Compound & Case & Method & Remark & Result \\
\hline
(100) face of copper with one tantalum atom incorporated substitutionally in its first atomic layer & - & rev-vdW-DF2 & - & vertical position of Ta above the clean surface's outermost atoms 0.13 Å; off-site displacement of Ta 0.13 Å; nearest-neighbor Ta–Cu distance 2.59 Å; partial charge on Ta from Bader analysis 0.87 e; maximum host-atom displacement 0.07 Å \\
w-aluminum nitride & Be$_{\mathrm{Al}}$–Vac$_{\mathrm{Al}}$, overall spin moment 1 μB when the defect charge is -1, 0 μB when it is -2 & r²SCAN & the spin is unsure; may be a broken-symmetry spin state; the pair isn't bound at some charges; this method missed its lab check & (−/2−) level relative to the valence band maximum 1.80 eV; (−/2−) level's depth below the conduction band minimum 3.11 eV \\